Calculated properties

Compound	Symmetry	Case	Theory	Remark	Result
gas-phase reaction Hf(N(CH3)2)3Cp + SiH3OH → Hf(N(CH3)2)3(OSiH3) + CpH	-	second reactant: a molecular model of a lone silanol, in its smallest model; surface modeled: silica	ωB97M-V//ωB97X-D3(BJ)	-	ratio of the Eckart tunneling-corrected to the uncorrected rate constant for the highest TS at 100 °C 2.4; ratio of the Eckart tunneling-corrected to the uncorrected rate constant for the highest TS at 200 °C 1.7; ratio of the Eckart tunneling-corrected to the uncorrected rate constant for the highest TS at 300 °C 1.4; ratio of the Eckart tunneling-corrected to the uncorrected rate constant for the highest TS at 400 °C 1.3
amorphous InGaZnO4 generated with a cooling rate of 3 K/ps	-	O atom (bonded to 2 In and 2 Zn; 2.80 Å from the defect) at an O vacancy holding two H (charge 0; as two H on metals; the missing O was bonded to 2 In and 1 Zn; nearest metals In at 2.0 Å, In at 2.1 Å, Zn at 2.2 Å, Ga at 2.9 Å and Zn at 3.3 Å)	r2SCAN meta-GGA	not checked against measurements; a learned potential made the glass; with the core hole its sign may differ	initial-state contribution to the O 1s binding energy shift from the average over O atoms in the defect-free film 0.42 eV; ΔEB(O 1s, initial state) with respect to the same site in the defect-free cell 0.07 eV
amorphous HfO2 with 6.7 OH per nm²	-	reaction O-H* + HfCpCl3 → O-Hf(C5H5)Cl2* + HCl (HfCpCl3 = trichloro(cyclopentadienyl)hafnium), 1.19 nm² cell	r2SCAN+rVV10	not checked against measurements; one patch of a glass that a learned potential made	reaction energy between isolated reactants and isolated products -1.07 eV
gas-phase dissociative ionization e⁻ + Ru(CO)2(PMe3) → Ru(CO)(PMe3)⁺ + CO + 2 e⁻	-	-	B2GP-PLYP-D3(BJ)//ωB97X-D3(BJ)	not checked against measurements	0 K thermochemical limit for the reaction 8.20 eV
reactant complex of the gas-phase reaction Ru(chd)(CO)2 + C6H5OH → RuH(OC6H5)(chd)(CO)2	-	singlet; second reactant: a molecular model of a phenolic hydroxyl; surface modeled: an oxidised carbon mask, or a resist; chd: 1,3-cyclohexadiene	ωB97X-D3(BJ)	-	H–O distance (bond broken in the reaction) 0.97 angstrom; MBO(H–O) for the bond broken during the reaction 0.95; Ru–H separation for the bond created by the reaction 3.66 angstrom; Ru-H Mayer bond order (bond formed by the reaction) 0.00; Ru–O separation for the bond created by the reaction 3.87 angstrom; Ru-O Mayer bond order (bond formed by the reaction) 0.00
Ag3Pt	Pm-3m	-	RPBE	-	a-axis lattice constant 4.1376 angstrom
wurtzite BeO	P63mc	point defect Ni_i	HSE06 hybrid DFT	a lower state may be missing; less sure for a partly filled d or f shell; a charge may not be stable; the carriers may be the host's own; the host's gap may be too narrow; this method missed its lab check	(3+/2+) CTL above the VBM 0.09 eV; (3+/2+) CTL below the CBM 9.47 eV
the gas-phase reaction GaF3(OMe2) → GaF3 + Me2O	-	-	a collision-limit estimate on ωB97M(2)//PBE0-D3(BJ)	not checked against measurements	log10(k∞,max/s⁻¹) at 200 °C 3.5; log10(k∞,max/s⁻¹) at 300 °C 6.0; log10(k∞,max/s⁻¹) at 400 °C 7.6